{"compound": "SiHN(CH3)2* → N(CH3)2* + SiH* on Co/Si-terminated CoSi(100)", "method": "harmonic transition-state theory on optB88-vdW//rev-vdW-DF2", "remark": "the same calculation in rev-vdW-DF2 missed its lab check on barriers", "log10 of the forward rate constant in s⁻¹ (200 °C)": 3.9, "log10 of the forward rate constant in s⁻¹ (300 °C)": 5.6, "log10 of the forward rate constant in s⁻¹ (400 °C)": 6.8, "log10 of the backward rate constant in s⁻¹ (300 °C, per site at unit coverages)": 6.3}
{"compound": "the gas-phase dissociation SnCl2(NMe3) → SnCl(NMe3) + Cl", "method": "r2SCAN-D4//ωB97X-D3(BJ)", "remark": "not checked against measurements", "bond dissociation energy at 0 K [eV]": 4.18}
{"compound": "Si monovacancy in a free-standing MoSi2N4 monolayer", "method": "HSE06", "remark": "such values missed their lab check", "transition level above valence band (0/-1) [eV]": 0.34, "transition level below conduction band (0/-1) [eV]": 1.94, "transition level relative to the vacuum level (0/-1) [eV]": -5.45}
{"compound": "a free-standing (111) film of 5 cation layers cut from polar orthorhombic (Pca21) Hf0.5Zr0.5O2", "system": "polar axis c, Hf and Zr in alternate planes, 1×2 cell, with 1 × (O²⁻ added on the positive face and O²⁻ taken off on the negative face) per 91 Å² cell", "method": "r2SCAN on r2SCAN+rVV10 geometries", "remark": "not checked against measurements", "surface energy (mean of both faces) [J/m2]": 1.35, "energy relative to the bulk monoclinic (P21/c) phase [meV per cation]": 436.9, "energy of the crystal that it was cut from relative to the bulk monoclinic (P21/c) phase [meV per cation]": 54.6, "energy change from the bare film (per pair of charges put on the faces, negative if favorable) [eV]": -0.727, "vacuum level at the polarization's positive face minus that at its negative face [eV]": 0.26}
{"compound": "uncovered (111) face of rhodium", "system": "surface Rh atom (bonded to 9 Rh, and to C of the adsorbate; level with the adsorbate-free surface's top heavy atom; one of 3 alike) beside reacted AlMe2(OiPr) (split into C4H10AlO (on Rh) and CH3 (on Rh)), coverage 1.01 per nm²", "method": "r2SCAN ΔSCF on r2SCAN+rVV10 geometries", "remark": "its lab check passed, but had no case like this; other products may be lower", "core-level Rh 3d5/2 binding energy (from the Fermi level, calibrated to one measured line) [eV]": 306.98, "core-level Rh 3d5/2 binding-energy shift (relative to the substrate's own line) [eV]": -0.24, "initial-state part of the Rh 3d5/2 shift (relative to the substrate's own line) [eV]": -0.31, "final-state (screening) part of the Rh 3d5/2 shift (relative to the substrate's own line) [eV]": 0.07}
{"compound": "amorphous Ga-Zn oxide (Ga:Zn = 1:1)", "system": "Ga atom (bonded to 4 O; 3.88 Å from the defect) at an O vacancy (charge +2; the missing O was bonded to 1 Ga and 3 Zn; nearest metals Ga at 2.5 Å, Zn at 2.6 Å, Zn at 2.7 Å, Zn at 2.8 Å and Ga at 3.6 Å)", "method": "LAK on r2SCAN geometries", "remark": "such values missed their lab check; a learned potential made the glass; includes a lasting rearrangement of the glass", "quadrupole coupling C_Q of ⁷¹Ga [MHz]": 19.2}
{"compound": "diffusion of the Si self-interstitial along the Σ9 (221)[1-10] symmetric tilt grain boundary in fluorite CoSi2", "method": "PBEsol", "remark": "not checked against measurements", "migration barrier (along [1-10]) [eV]": 0.73}
{"compound": "an adlayer of NO on Si-terminated TiSi(210) (axes b < c < a)", "system": "0.97 nm² cell", "method": "RPBE//rev-vdW-DF2", "remark": "not checked against measurements; the surface itself rearranges; at best metastable in rev-vdW-DF2; lies above a mixture of thinner and denser layers in rev-vdW-DF2", "mean adsorption energy per adsorbate (negative if bound) (8.2 per nm²) [eV]": -1.52, "mean adsorption energy per adsorbate (negative if bound) (10.3 per nm²) [eV]": -1.31}
{"compound": "amorphous In-Zn mixed oxide with a molar In-to-Zn ratio of 1:1", "system": "In atom (bonded to 5 O; 2.63 Å from the defect) at interstitial H (charge +1; as a hydroxyl; nearest metals In at 2.3 Å, Zn at 2.5 Å, In at 2.6 Å, In at 2.6 Å and In at 2.9 Å)", "method": "HSE06 on r2SCAN geometries", "remark": "such values missed their lab check, which had only other elements; a learned potential made the glass", "quadrupole coupling C_Q of ¹¹⁵In [MHz]": 270}
{"compound": "the gas-phase dissociative ionization e⁻ + C2H5Cl → C2H5⁺ + Cl + 2 e⁻", "system": "parent molecule: chloroethane", "method": "CCSD(T)//ωB97X-D3(BJ)", "thermochemical threshold energy at 0 K [eV]": 11.64}
{"compound": "the reaction C2H2* → 2 CH* on Si-terminated PtSi(011) (axes b < a < c)", "method": "harmonic transition-state theory on r2SCAN+rVV10//rev-vdW-DF2", "remark": "the same calculation in rev-vdW-DF2 missed its lab check on barriers; the surface itself rearranges", "log10 of the forward rate constant in s⁻¹ (200 °C)": -18.1, "log10 of the forward rate constant in s⁻¹ (300 °C)": -12.7, "log10 of the forward rate constant in s⁻¹ (400 °C)": -8.9, "log10 of the backward rate constant in s⁻¹ (300 °C, per site at unit coverages)": 3.4, "log10 of the reaction probability per collision from the gas (300 °C)": -7.4}
{"compound": "hydroxylated α-cristobalite SiO2(101) with 4.9 single silanols per nm²", "system": "reaction Y-O-H* + HfCl4 → Y-O-HfCl3* + HCl (next cycle's ligand exchange; following O-H* + YCp3 → O-Y(C5H5)2* + CpH and then O-Y(C5H5)2* + H2O → O-Y(C5H5)(OH)* + CpH and then O-Y(C5H5)(OH)* + H2O → O-Y(OH)2* + CpH; the grafted Y is bonded to three O and one OH of the surface), 1.63 nm² cell", "method": "RPBE//r2SCAN+rVV10", "remark": "not checked against measurements; a surface group had already gained or lost an atom, unlike in the equation; the starting fragment isn't quite the equation's", "adsorption energy before reaction (negative if bound) [eV]": -1.25, "reaction energy (from the separated reactants to the separated products) [eV]": -0.01, "reaction energy (from the separated reactants to the separated products, at the best site found) [eV]": -0.27, "reaction energy (from the separated reactants to the adsorbed products, before desorption) [eV]": -0.16, "desorption energy of the gaseous product [eV]": 0.15}
{"compound": "wurtzite ZnO with 16.7% Mg on the cation sublattice", "system": "(0001) film at -2% biaxial strain, one quasi-random Zn40Mg8O48 cell, uniform polarization reversal through the layered hexagonal structure", "method": "r²SCAN", "remark": "the same calculation in r2SCAN+rVV10 missed its lab check; real films switch at far lower fields", "intrinsic coercive field from the path's steepest slope (forward) [MV/cm]": 39.0, "intrinsic coercive field from the path's steepest slope (backward) [MV/cm]": 38.8}
{"compound": "indium gallium zinc oxide InGaZnO4", "space_group": "P2/m, #10", "system": "W-vacancy pair (W(In)–V(Zn)), Ga and Zn ordered in rows, charge +2, spin 1/2, on the In site with 6 O at a mean 2.19 Å, about C1 symmetry, nucleus: In with 6 O at 2.13 to 2.29 Å, 3.27 Å from the atom with the most spin", "method": "DD-PBE0 on HSE06 geometries", "remark": "not fully relaxed; the isotropic part lacks core polarization", "isotropic ¹¹⁵In hyperfine coupling a [MHz]": -11.8, "axial ¹¹⁵In hyperfine coupling b (A∥ = a + 2b) [MHz]": -0.17}
{"compound": "stepped (000-1) surface of 4H-SiC (bilayer step height), all other surface sites capped by H", "system": "reaction N2(g) → N2* (addition to dangling bonds; one N atom bonds to each site) at an atom of a step's edge and the lower terrace's nearest (bare Si and bare C), 2.62 nm² cell", "method": "transition-state theory on HSE06-D3(BJ)//r2SCAN+rVV10", "remark": "r2SCAN+rVV10 missed its lab check on barriers; a barrierless path may exist", "log10 of the rate of crossing the barrier in s⁻¹ (from the gas at 1 Torr, per free site, 1100 °C)": 4.7}
{"compound": "gaseous GeEtCl2⁻", "system": "singlet, anion of: dichloro(ethyl)germanium", "method": "ωB97X-D3(BJ)", "Hirshfeld charge on the Ge atom [e]": 0.01, "Hirshfeld charge on the ethyl ligand [e]": -0.30, "Hirshfeld charge on each Cl atom [e]": -0.36}
{"compound": "diamond-cubic Ge", "system": "Ag on a lattice site (Ag(Ge)), net spin 2 μB at charge -1 and 1 μB at charge -2", "method": "HISS", "remark": "the spin is unsure", "mass-weighted displacement ΔQ between the charge states (-1/-2) [amu^½ Å]": 2.41, "largest displacement of an atom between the charge states (-1/-2) [Å]": 0.09}
{"compound": "cyclo-C(CHC)CH(O)CHCHCHCH adsorbed on Ru(10-11)", "method": "rev-vdW-DF2", "net Bader charge on the adsorbate [e]": -1.43, "work function change on adsorption (one adsorbate per 0.93 nm²) [eV]": -0.97, "highest harmonic wavenumber of the adsorbate [cm-1]": 3091}
{"compound": "anatase TiO2", "system": "Ge substituting for Ti (Ge(Ti))", "method": "DD-RSH-CAM", "remark": "the carriers may be the host's own; a charge may not be stable", "transition level above valence band (+2/+1) [eV]": 1.17, "transition level below conduction band (+2/+1) [eV]": 3.49}
{"compound": "intermetallic Ti3Rh5", "space_group": "Pbam, #55", "system": "r2SCAN structure, axes c < a < b", "method": "HSE06 + Boltzmann transport with a constant mean free path", "remark": "not checked against measurements", "transverse orbital magnetoresistance Δρ/ρ (averaged over three axes, with field times mean free path at 100 T nm) [%]": 2.1, "transverse orbital magnetoresistance Δρ/ρ (averaged over three axes, with field times mean free path at 1000 T nm) [%]": 43, "longitudinal orbital magnetoresistance Δρ/ρ (averaged over three axes, with field times mean free path at 100 T nm) [%]": 0.89, "longitudinal orbital magnetoresistance Δρ/ρ (averaged over three axes, with field times mean free path at 1000 T nm) [%]": 15}
{"compound": "reaction SiH3OO(g) + e⁻ → O2(g) + SiH3⁺(g) + 2e⁻", "system": "parent molecule: silylperoxyl radical", "method": "CCSD(T)//ωB97X-D3(BJ)", "remark": "not checked against measurements", "thermochemical threshold energy at 0 K [eV]": 10.19}
{"compound": "a shorted capacitor of polar (Pca21) Hf0.5Zr0.5O2 (001) between Ti-ended TiN(111) electrodes", "system": "8 cation planes thick, ordered alloy, rock-salt TiN strained to fit the film, abrupt single-domain model, polarization counted from cubic fluorite, with 1/6 O removed for each outermost cation at its top interface, polarized away from the top interface", "method": "LDA on r2SCAN+rVV10 geometries", "remark": "not checked against measurements; the film became distorted at an interface; the reference film became distorted at an interface; includes any change in the interface's reconstruction", "energy change from the stoichiometric interface (relative to O2 at 0 K, uncorrected) [eV per O removed]": 6.02}
{"compound": "gas-phase reaction La(OMe)3 + H2O → La(OH)(OMe)2 + MeOH", "method": "ωB97M-V//PBE0-D3(BJ)", "remark": "not checked against measurements", "reaction enthalpy at 298 K [kJ/mol]": 4.3, "Gibbs energy of reaction at 298 K and 1 bar [kJ/mol]": -1, "Gibbs energy of reaction at 500 K and 1 bar [kJ/mol]": -6, "Gibbs energy of reaction at 700 K and 1 bar [kJ/mol]": -12}
{"compound": "the second intermediate in the aqueous oxidation of the Si-Si bond of Si(OH)3-SiH3 (a cluster model of silicon) by H2O2", "system": "3 further explicit waters, etchant at 1 mol/L, multistep oxidation; at this point: adduct", "method": "B3LYP-D4/C-PCM", "Si-Si distance (bond to the leaving group) [Å]": 2.351}
{"compound": "atomic F on unsupported 1L WSe2", "system": "coverage 0.66 per nm²", "method": "r2SCAN+rVV10", "deformation energy of the surface [eV]": 0.03, "interaction energy of the deformed adsorbate and surface [eV]": -1.55, "nonlocal dispersion term of the adsorption energy [eV]": -0.07, "zero-point energy change on adsorption [eV]": 0.03, "highest harmonic wavenumber of the adsorbate [cm-1]": 322}
{"compound": "rhombohedral YOF", "space_group": "R-3m", "system": "Zr on Y's site, with the pure elements as reservoirs", "method": "HSE06", "remark": "a hybrid suits this metal reservoir poorly; not checked against measurements", "formation energy with Fermi level at valence band top (charge -3) [eV]": 21.64}
{"compound": "bare NiSi(010), in the setting Pnma, whose b is the shortest axis", "system": "P atom (in PH2; bonded to 2 H, and to 2 Si of the surface) of reacted PH3 (split into PH2 (on Si) and H (on Si)), coverage 0.89 per nm²", "method": "r2SCAN on r2SCAN+rVV10 geometries", "remark": "the thin slab distorts; the surface is metastable, as it has a lower form; other products may be lower", "Bader charge of P (ground state) [e]": 0.34, "Bader charge of P (with the core hole, counting its charge) [e]": -0.35, "adsorbate's gain of Bader electrons with the core hole (which overstates the charge transfer)": 0.69}
{"compound": "bare m-HfO2(-111) surface", "system": "ordered monolayer of the phosphonic acid C12H11O3P (R-PO(OH)2 → RPO3H* + H*, R = biphenyl-4-yl, H* on a surface anion), 4.58 molecules per nm², 2 per cell", "method": "BEEF-vdW on rev-vdW-DF2 geometries", "remark": "this kind of calculation missed its lab check; such changes were mostly too negative; a proton has passed between the heads, so the equation gives their average form", "change in work function on coating (the step in the vacuum level, with no band bending) [eV]": -1.50}
{"compound": "reaction Ni(dmap)* → Ni(CH3N(CH3)CH2C(CH3)O)* + H* on Si-terminated NiSi2(111)", "system": "dmap: 1-dimethylamino-2-propoxide", "method": "harmonic transition-state theory on optB88-vdW//rev-vdW-DF2", "remark": "the same calculation in rev-vdW-DF2 missed its lab check on barriers; the barrier may be too low, as DFT didn't follow the whole path", "log10 of the forward rate constant in s⁻¹ (200 °C)": -0.9, "log10 of the forward rate constant in s⁻¹ (300 °C)": 1.6, "log10 of the forward rate constant in s⁻¹ (400 °C)": 3.4, "log10 of the backward rate constant in s⁻¹ (300 °C, per site at unit coverages)": 6.5}
{"compound": "tetragonal (P42/nmc) HfO2 co-doped with 6.25 at.% Al and 6.25 at.% Ta (cation basis)", "system": "stress-free, one quasi-random Hf28Al2Ta2O64 cell", "method": "r2SCAN+rVV10", "remark": "the tetragonal cell is distorted, and is tetragonal only on average", "mean Bader charge of Al [e]": 2.59, "mean Bader charge of Hf [e]": 2.73, "mean Bader charge of Ta [e]": 3.04, "mean Bader charge of O [e]": -1.37}
{"compound": "the fcc Cu(111) / P-3m1 Pt2Al3(11-20) junction", "system": "listed from the bottom up, matched at 20:3 surface cells, strained by up to 1.1%, each crystal's close-packed rows turned from the last one's by 14°", "method": "r²SCAN", "remark": "an idealized interface", "net Bader charge per area of the lower Cu [e/nm²]": -2.2, "net Bader charge per area of the upper Pt2Al3 [e/nm²]": 2.2}
{"compound": "Sb on In's site beside a vacancy of Se in free-standing monolayer InSe", "method": "rev-vdW-DF2", "remark": "not checked against measurements", "formation energy when neutral (from solid Sb, solid In and solid Se) [eV]": 2.87}